{"compound": "rutile SnO2", "space_group": "P42/mnm", "system": "-1% uniaxial strain along [001]", "method": "HSE06", "theoretical band gap [eV]": 2.98, "experiment": "unstrained SnO2 (tetragonal, P42/mnm): band gap 3.54 eV (300 K)"}
{"compound": "Sn₂Ti₃S₅Se₅", "space_group": "P3m1, No. 156", "system": "external pressure of 6 GPa", "method": "rVV10", "theoretical band gap [eV]": 0.00}
{"compound": "SnAu₂Sc", "space_group": "P4/mmm, No. 123", "method": "HSE06", "theoretical band gap [eV]": 0.00}
{"compound": "Ti₃N₄", "space_group": "Pnma, No. 62", "method": "Hartree-Fock+SOC", "remark": "doubtful: the cell isn't fully relaxed", "theoretical band gap [eV]": 7.79, "experiment": "Ti3N4 (phase not stated): optical gap 0.93 eV"}
{"compound": "AlGa₃BSb₅", "space_group": "Imm2, No. 44", "method": "HSE06", "theoretical band gap [eV]": 0.53}
{"compound": "NaAuC2", "space_group": "P-6m2", "method": "DD-RSH-CAM", "theoretical band gap [eV]": 3.97}
{"compound": "KBrCl₂", "space_group": "R3̄m, No. 166", "method": "HSE06", "theoretical band gap [eV]": 3.67}
{"compound": "Bi₂CeLi₃", "space_group": "P3̄m1, No. 164", "system": "+1.5% biaxial strain parallel to (101̄0), zero out-of-plane strain", "method": "HSE06", "theoretical band gap [eV]": 0.35}
{"compound": "SnLiN", "space_group": "P6₃mc, No. 186", "method": "r2SCANh", "theoretical band gap [eV]": 1.62}
{"compound": "SiTe2", "space_group": "P21/c", "method": "HSEsol+SOC", "theoretical band gap [eV]": 1.12}
{"compound": "B19 PtMo", "method": "LDA (VWN)", "theoretical band gap [eV]": 0.00}
{"compound": "BiTeSe", "space_group": "C2/m, No. 12", "system": "fixed SbTeSe cell", "method": "PBEsol+D3(BJ)", "theoretical band gap [eV]": 0.00}
{"compound": "PdGeS₄", "space_group": "P2/m, No. 10", "method": "B1WC", "theoretical band gap [eV]": 1.14}
{"compound": "W₂VTiN₄", "space_group": "Pmm2, No. 25", "method": "HSE06", "theoretical band gap [eV]": 0.00}
{"compound": "Zr₂HfO", "space_group": "Cmmm, No. 65", "method": "LAK", "theoretical band gap [eV]": 0.00}
{"compound": "AlKSiO₄", "space_group": "I4̄, No. 82", "method": "SCAN+rVV10", "theoretical band gap [eV]": 5.23}